Computed values

[DFT-r2SCAN] Ag3V4O12 [P2/c]: K_0 = 44 GPa
[RPBE] Y3Ge7 [Cmmm] (remark: −0.07 eV on another face): RPBE adsorption energy of N = -0.31 eV